DFT results

Crystal; Space group; Functional; Result
BaSrCaSeO₆; F4̄3m; DFT-r2SCAN; "⟨q_Bader⟩(Ba) 1.58 e; ⟨q_Bader⟩(Sr) 1.65 e; ⟨q_Bader⟩(Ca) 1.57 e; ⟨q_Bader⟩(Se) 2.93 e; ⟨q_Bader⟩(O) -1.29 e"
LiGaCr₄Se₈; F4̄3m; DFT-r2SCAN; "⟨q_Bader⟩(Li) 0.88 e; ⟨q_Bader⟩(Ga) 1.09 e; ⟨q_Bader⟩(Cr) 1.27 e; ⟨q_Bader⟩(Se) -0.88 e"
TlSrCl₃; Cmcm; r2SCAN+rVV10; "⟨q_Bader⟩(Tl) 0.76 e; ⟨q_Bader⟩(Sr) 1.62 e; ⟨q_Bader⟩(Cl) -0.79 e"
C₅H₁₁NO₂S; C2/c; r2SCAN+rVV10; "⟨q_Bader⟩(C) 0.37 e; ⟨q_Bader⟩(H) 0.17 e; ⟨q_Bader⟩(O) -1.28 e; ⟨q_Bader⟩(N) -1.19 e; ⟨q_Bader⟩(S) -0.03 e"
RhPtBi₂; Pm; DFT-r2SCAN; "⟨q_Bader⟩(Rh) -0.40 e; ⟨q_Bader⟩(Pt) -0.77 e; ⟨q_Bader⟩(Bi) 0.59 e"
ZrNiRhSi₂; I4̄m2; DFT-r2SCAN; "⟨q_Bader⟩(Zr) 1.68 e; ⟨q_Bader⟩(Ni) -0.34 e; ⟨q_Bader⟩(Rh) -1.33 e; ⟨q_Bader⟩(Si) 0.00 e"
Ag₂Mn₂Fe(PO₄)₃; C2; r2SCAN+U; "⟨q_Bader⟩(Ag) 0.73 e; ⟨q_Bader⟩(Mn) 1.61 e; ⟨q_Bader⟩(Fe) 2.01 e; ⟨q_Bader⟩(P) 3.87 e; ⟨q_Bader⟩(O) -1.52 e"
CuFeCrSe₄; P4₁22; DFT-r2SCAN; "⟨q_Bader⟩(Cu) 0.47 e; ⟨q_Bader⟩(Fe) 0.91 e; ⟨q_Bader⟩(Cr) 1.24 e; ⟨q_Bader⟩(Se) -0.66 e"
KAgB₂Br₈; R3̄; r2SCAN+rVV10; "⟨q_Bader⟩(K) 0.88 e; ⟨q_Bader⟩(Ag) 0.56 e; ⟨q_Bader⟩(B) 1.50 e; ⟨q_Bader⟩(Br) -0.56 e"
BiFeO4; Cmmm; r2SCAN+U; "⟨q_Bader⟩(Bi) 2.62 e; ⟨q_Bader⟩(Fe) 1.99 e; ⟨q_Bader⟩(O) -1.15 e"
Sr₂Au₄InSi₃; P4̄m2; DFT-r2SCAN; "⟨q_Bader⟩(Sr) 1.43 e; ⟨q_Bader⟩(Au) -1.04 e; ⟨q_Bader⟩(In) 0.49 e; ⟨q_Bader⟩(Si) 0.27 e"
Y₈As₃S₄; C2/m; DFT-r2SCAN; "⟨q_Bader⟩(Y) 1.61 e; ⟨q_Bader⟩(As) -2.04 e; ⟨q_Bader⟩(S) -1.69 e"
La₄NiTe₃; Cmmm; r2SCAN+rVV10; "⟨q_Bader⟩(La) 1.45 e; ⟨q_Bader⟩(Ni) -1.72 e; ⟨q_Bader⟩(Te) -1.36 e"
K₃AgMn₂Br₈; P3̄m1; r2SCAN+U+rVV10; "⟨q_Bader⟩(K) 0.89 e; ⟨q_Bader⟩(Ag) 0.55 e; ⟨q_Bader⟩(Mn) 1.29 e; ⟨q_Bader⟩(Br) -0.72 e"
C₁₈H₁₆N₂PtS₂; Cc; r2SCAN+rVV10; "⟨q_Bader⟩(N) -1.27 e; ⟨q_Bader⟩(H) 0.05 e; ⟨q_Bader⟩(Pt) 0.39 e; ⟨q_Bader⟩(C) 0.08 e; ⟨q_Bader⟩(S) -0.07 e"
BiSnF5; Cm; DFT-r2SCAN; "⟨q_Bader⟩(Bi) 2.27 e; ⟨q_Bader⟩(Sn) 1.63 e; ⟨q_Bader⟩(F) -0.78 e"
Ca2Pd2Pt; C2/c; DFT-r2SCAN; "⟨q_Bader⟩(Ca) 1.38 e; ⟨q_Bader⟩(Pd) -0.79 e; ⟨q_Bader⟩(Pt) -1.18 e"
V6Mo5Ru; Immm; DFT-r2SCAN; "⟨q_Bader⟩(V) 0.73 e; ⟨q_Bader⟩(Mo) -0.59 e; ⟨q_Bader⟩(Ru) -1.42 e"
K₃NiCl₆; P4/mnc; r2SCAN+U+rVV10; "⟨q_Bader⟩(K) 0.87 e; ⟨q_Bader⟩(Ni) 1.19 e; ⟨q_Bader⟩(Cl) -0.63 e"
Rb6CdBr8; Fm-3m; r2SCAN+rVV10; "⟨q_Bader⟩(Rb) 0.84 e; ⟨q_Bader⟩(Cd) 1.11 e; ⟨q_Bader⟩(Br) -0.77 e"
C₁₆H₁₇NO₄; P2₁; r2SCAN+rVV10; "⟨q_Bader⟩(C) 0.21 e; ⟨q_Bader⟩(H) 0.17 e; ⟨q_Bader⟩(O) -1.26 e; ⟨q_Bader⟩(N) -1.17 e"
YNiZn₂; Cmcm; DFT-r2SCAN; "⟨q_Bader⟩(Y) 1.70 e; ⟨q_Bader⟩(Ni) -0.91 e; ⟨q_Bader⟩(Zn) -0.39 e"
Tl₃Mn₂VF₉; P3̄m1; r2SCAN+U; "⟨q_Bader⟩(Tl) 0.88 e; ⟨q_Bader⟩(Mn) 1.65 e; ⟨q_Bader⟩(V) 1.62 e; ⟨q_Bader⟩(F) -0.84 e"
CaAuSi; C2/m; DFT-r2SCAN; "⟨q_Bader⟩(Ca) 1.41 e; ⟨q_Bader⟩(Au) -1.20 e; ⟨q_Bader⟩(Si) -0.21 e"
Al₂SbTe₄; P4/nnc; r2SCAN+rVV10; "⟨q_Bader⟩(Al) 1.98 e; ⟨q_Bader⟩(Sb) 0.50 e; ⟨q_Bader⟩(Te) -1.11 e"
LaNi₂GaSn; P4/nmm; DFT-r2SCAN; "⟨q_Bader⟩(La) 1.53 e; ⟨q_Bader⟩(Ni) -0.59 e; ⟨q_Bader⟩(Ga) -0.11 e; ⟨q_Bader⟩(Sn) -0.25 e"
BaZrBr₆; C2/m; r2SCAN+rVV10; "⟨q_Bader⟩(Ba) 1.62 e; ⟨q_Bader⟩(Zr) 2.28 e; ⟨q_Bader⟩(Br) -0.65 e"
Cm₂PoS₂; P3̄m1; r2SCAN+rVV10; "average Bader charge of Cm 1.77 e; ⟨q_Bader⟩(Po) -1.10 e; ⟨q_Bader⟩(S) -1.23 e"
Tl2Pt(CN)4; P21/c; DFT-r2SCAN; "⟨q_Bader⟩(Tl) 0.82 e; ⟨q_Bader⟩(Pt) 0.58 e; ⟨q_Bader⟩(C) 0.88 e; ⟨q_Bader⟩(N) -1.43 e"
CaPtZnGe₂; I4̄m2; DFT-r2SCAN; "⟨q_Bader⟩(Ca) 1.42 e; ⟨q_Bader⟩(Pt) -1.06 e; ⟨q_Bader⟩(Zn) 0.32 e; ⟨q_Bader⟩(Ge) -0.34 e"
Sr₃Pd₃Al₈; Immm; DFT-r2SCAN; "⟨q_Bader⟩(Sr) 1.34 e; ⟨q_Bader⟩(Pd) -2.41 e; ⟨q_Bader⟩(Al) 0.40 e"
CoNi₃Ir₂; Fddd; DFT-r2SCAN; "⟨q_Bader⟩(Co) 0.40 e; ⟨q_Bader⟩(Ni) 0.19 e; ⟨q_Bader⟩(Ir) -0.49 e"